{"formula": "RbCsNa2SeS", "sg": "Imm2", "xc": "DFT-PBEsol", "calculated minimum vertical band gap [eV]": 2.254}